Calculated properties

According to optB88-vdW//rev-vdW-DF2, Mo–O bond scission in MoO((CH3)3CN)* to form Mo((CH3)3CN)* and O* on Mo(111) (remark: this method puts whole depositions too far uphill) has a ΔE of reaction with adsorbates at infinite separation of 0.68 eV.

According to rev-vdW-DF2, the reaction Si(CH3)3(OC(CH3)(CHC(CH3)(O)))* → Si(CH3)2(OC(CH3)(CHC(CH3)(O)))* + CH3* on Ru(0001) (remark: not checked against measurements) has a ΔE of reaction with adsorbates at infinite separation of -0.72 eV.